Computed values

monoclinic HfO₃₂Ti₇Zn₁₆ (C2/m) by r2SCANh → formation energy -2.39 eV atom⁻¹